Calculated properties

Formula, Space group, Theory, Calculated least direct gap [eV]
Mo2Fe5Na3O10, P-1, r2SCAN+U, 1.30
Ti3N3Br2Cl, Pmm2, HSE06, 1.34